crystal  case  functional  remark  equilibrium charge state for EF = E_VBM of 4H-SiC [e]  stable charge q for a Fermi energy at the 4H-SiC conduction-band edge [e]
C_Si–H complex near the interface between SiO₂ and the polar faces of 4H-SiC  1.4 Å into the 4H-SiC from interface 2, the C face, (000-1), of 4H-SiC against SiO2  HSE06  one site in one model; shallow levels aren't counted; includes a wider rearrangement of the stack; its depth differs with its charge  3  -1